First-principles data

Within r2SCAN + spin-orbit coupling, conduction electrons in tetragonal YTe2 in P4/nmm, #129 (remark: The undoped crystal's own electrons and holes change the coefficient by 10 μV/K or more up to 10²¹ per cm³ at 300 K, up to 10²¹ at 600 K and up to 10²¹ at 900 K, and the second set's often at heavier doping and lower temperature too. Those values, of which some even have their sign reversed, hang on the overlap, and on giving electrons and holes the same relaxation time. r2SCAN can close a real gap) is found to have a Seebeck coefficient at 300 K (doping 1e+18 per cm³) of 1 μV/K, a Seebeck coefficient at 300 K (doping 1e+19 per cm³) of 1 μV/K, a Seebeck coefficient at 300 K (doping 1e+20 per cm³) of 1 μV/K and a Seebeck coefficient at 300 K (doping 1e+21 per cm³) of 1 μV/K.

Conduction electrons in PbFCl-type neodymium oxide chloride was studied in DFT-HSE06, where its Seebeck coefficient at 300 K (doping 1e+18 per cm³) equals -406 μV/K, its Seebeck coefficient at 300 K (doping 1e+19 per cm³) equals -215 μV/K and its Seebeck coefficient at 300 K (doping 1e+20 per cm³) equals -69 μV/K.